DFT results

Formula; Symmetry; Case; Theory; Remark; Result
all-amorphous Al2O3-on-SiO2 stack; -; "Al atom (bonded to 4 O at 1.70 to 1.93 Å; 2.6 Å from the defect's centre; 3.0 Å into the amorphous Al2O3 from the interface) at an O vacancy (charge +2; 0.6 Å into the amorphous Al2O3 from the interface) in a stack"; HSE06 ΔSCF; "atoms' shifts narrowly missed their lab check; one small model of the interface; the frozen core made Al's shifts 12% off in test molecules"; ΔEB(Al 2p) relative to the same atom in the defect-free system 2.07 eV
α-aluminum oxide; #167; cadmium on the aluminum site (Cd_Al), charge -1, atom: Al with 6 O at 1.90 to 1.93 Å, 2.9 Å from the defect; HSE06 ΔSCF on r²SCAN geometries; such values missed their lab check, which had only other elements; Al 2p core-electron binding energy shift (ΔCEBE) relative to the pristine lattice -0.62 eV
4H-silicon carbide; #186; aluminum on the silicon site neighboring an oxygen interstitial defect (Al_Si–O_i), 4H polytype, charge -1, on the Si site with 4 C at 1.88 to 1.89 Å, atom: Al with 4 C at 1.99 to 2.07 Å and 1 O at 2.20 Å, part of the defect; r²SCAN ΔSCF; such values missed their lab check, which had only other elements; "Al 2p core-level binding energy shift relative to substitutional Al on the Si site in charge state -1 0.28 eV; initial-state contribution to the Al 2p core-level shift relative to substitutional Al on the Si site in charge state -1 0.30 eV; final-state relaxation contribution to the Al 2p BE shift (reference: Al on the Si sublattice at charge -1) -0.02 eV"
wurtzite AlN; P63mc; Sb on N's site, charge 0, atom: Al with 4 N at 1.92 to 1.94 Å, 3.1 Å from the defect; r²SCAN ΔSCF; such values missed their lab check, which had only other elements; "Al 2p core-electron binding energy shift (ΔCEBE) relative to the pristine lattice 0.36 eV; initial-state contribution to the Al 2p core-level shift relative to the perfect crystal 0.43 eV; final-state term of the Al 2p CLS (referenced to the defect-free bulk) -0.07 eV"
m-phase HfO2(001) contacted on both sides by Ti3AlC(001); -; "Al atom (bonded to 8 Ti at 2.69 to 2.86 Å and 1 Hf at 3.00 Å; in the electrode's outer plane) in a stack"; LAK ΔSCF on r²SCAN geometries; "atoms' shifts narrowly missed their lab check; one small model of the interface; the stack's own moments are left out; the frozen core made Al's shifts 12% off in test molecules"; shift in Al 2p binding energy from its average over the electrode's interior aluminum atoms -0.56 eV
Al2O3 on Al0.25Ga0.75N(0001); -; "Al atom (bonded to 1 O at 1.81 Å and 3 N at 1.89 to 1.91 Å; 0.8 Å into the Al0.25Ga0.75N from the interface at the Ga face (0001) of Al0.25Ga0.75N) in a stack"; PBEsol ΔSCF on HSE06 geometries; "atoms' shifts narrowly missed their lab check; one small model of the interface; the glass has partly ordered; the frozen core made Al's shifts 12% off in test molecules"; "Al 2p chemical shift from the average binding energy in the bulk-like region of the Al0.25Ga0.75N 0.29 eV; initial-state Al 2p binding-energy shift with respect to the average line position in the Al0.25Ga0.75N interior 0.10 eV; final-state part of the Al 2p CLS (vs. Al0.25Ga0.75N interior mean) 0.19 eV"
all-amorphous HfO2-on-Al2O3 stack; -; "Al atom (bonded to 4 O at 1.72 to 2.02 Å; 1.8 Å from the defect's centre; 1.6 Å into the amorphous Al2O3 from the interface) at an O vacancy (charge 0; 1.9 Å into the amorphous Al2O3 from the interface) in a stack"; r²SCAN ΔSCF on HSE06 geometries; "atoms' shifts narrowly missed their lab check; one small model of the interface; the frozen core made Al's shifts 12% off in test molecules"; ΔEB(Al 2p) relative to the same atom in the defect-free system -0.75 eV
Al2O3 film on the GaN(0001) substrate; -; "Al atom (bonded to 4 O at 1.73 to 1.81 Å; 1.8 Å from the defect's centre; 1.5 Å into the amorphous Al2O3 from the interface at the Ga face (0001) of GaN) at an O vacancy (charge +2; 2.7 Å into the amorphous Al2O3 from the interface at the Ga face (0001) of GaN) in a stack"; HSE06 ΔSCF; "atoms' shifts narrowly missed their lab check; one small model of the interface; the glass has partly ordered; includes a wider rearrangement of the stack; atoms move off their sites; the frozen core made Al's shifts 12% off in test molecules"; ΔEB(Al 2p) relative to the same atom in the defect-free system 0.26 eV
amorphous ZrO2 on amorphous Al2O3; -; "Al atom (bonded to 4 O at 1.82 to 2.05 Å; 1.8 Å from the defect's centre; 0.1 Å into the amorphous Al2O3 from the interface) at an O vacancy (charge 0; 0.6 Å into the amorphous ZrO2 from the interface) in a stack"; PBEsol ΔSCF on HSE06 geometries; "atoms' shifts narrowly missed their lab check; one small model of the interface; the frozen core made Al's shifts 12% off in test molecules"; "ΔEB(Al 2p) relative to the same atom in the defect-free system -0.66 eV; ΔEB^initial(Al 2p) vs. the same atom without the defect 0.00 eV; contribution of final-state screening to the aluminum 2p XPS shift compared with the same atom without the defect -0.66 eV"